DFT results

When InAl2P3 (#156) (uniaxial strain ε = -1% along [1-100]) is calculated with MACE-MPA-0 (machine-learned potential), the V/N is 22.5 Å^3/atom.